DFT results

InSbS3 (Cmc2_1); HSE06+D3(BJ); calculated band gap 1.03 eV
SnRaF6 (R-3), pressurized to 6 GPa; r2SCAN+D3(BJ); calculated band gap 6.43 eV